crystal, space group, case, method, remark, E_vac − EF [eV]
SnCuS2, P4mm, "sheet, 2 layers", LDA, doubtful, 4.5